Computed values

tetragonal intermetallic LaCoIn<sub>6</sub> (space group P4/mmm, no. 123)
functional: GGA-PBEsol
bulk modulus: 69 GPa

trigonal intermetallic Sc<sub>3</sub>AgZn<sub>2</sub> (space group P-3m1, no. 164)
functional: PET-OMat-S (machine-learned potential)
bulk modulus: 74 GPa

cubic intermetallic RhCoCdAl (space group F-43m, no. 216)
functional: r²SCAN
remark: doubtful: the cells may be in different spin or electronic states, so their differences needn't come from the stated change
bulk modulus: 176 GPa

hexagonal intermetallic Ru<sub>9</sub>Ni (space group P-6m2, no. 187)
functional: GFN1-xTB (tight binding)
bulk modulus: 176 GPa